First-principles data

| formula | functional | remark | result |
|---|---|---|---|
| gas-phase dissociative electron attachment e⁻ + Sn(CH2Ph)Cl3 → SnCl3⁻ + CH2Ph | r2SCAN-D4//ωB97X-D3(BJ) | not checked against measurements | thermochemical threshold energy at 0 K -1.89 eV |
| the gas-phase dissociation SeH(NH2) → Se(NH2) + H | PBE0-D3(BJ)//ωB97X-D3(BJ) | not checked against measurements | bond dissociation energy at 0 K 2.70 eV |